DFT results

| Formula | Symmetry | Method | Result |
|---|---|---|---|
| AcPm₂Na₃Se₆ | C2/m | r2SCAN+rVV10 | electron effective mass along [010] 0.45 m₀; effective mass of electrons at an angle of 6° to the normal of the (100) plane 0.50 m₀; electron effective mass at 6° from the c axis 0.64 m₀ |
| RhCo₃Ti₄ | R-3m | DFT (r2SCAN) | μ_Rh 0.25 Bohr magnetons |